First-principles data

[r²SCAN+rVV10] intermetallic RbCaBi (P4/nmm): magnetization M = 0.00 Bohr magnetons per atom
[r²SCAN] Li3CaCd6 (P6/mmm), no spin: calculated density = 5.59 g/cm^3, atomization energy per atom = 1.53 eV per atom, electronic density of states at the Fermi level N(EF) = 0.363 per eV per atom
[GGA-PBEsol] cerium magnesium fluoride CeMgF6 (Fm-3m), compare: mixture: band gap calculated with the PBEsol functional = 3.00 eV
[r²SCAN+D3] zirconium(II) iodide (C2/m): calculated density = 5.98 g/cm^3, E_compound − E_competing phases = 54 meV atom⁻¹, electronic density of states at the Fermi level N(EF) = 0.35 per eV per atom